DFT results

o-HfO2 [Pca21], Zr–Zr defect pair (Zr(Hf)–Zr(Hf)), charge -1, spin 1/2, about C1 symmetry, nucleus: Hf with 7 O at 2.05 to 2.21 Å, 3.4 Å from the atom with the most spin / hybrid DFT (HSE06) (remark: hardly checked against measurements for such a metal; the electron may be partly the host's own; the isotropic part lacks core polarization) / principal ¹⁷⁷Hf hyperfine value (smallest in size): -3.12 MHz / principal ¹⁷⁷Hf hyperfine value (middle in size): -5.27 MHz / principal ¹⁷⁷Hf hyperfine value (largest in size): -5.80 MHz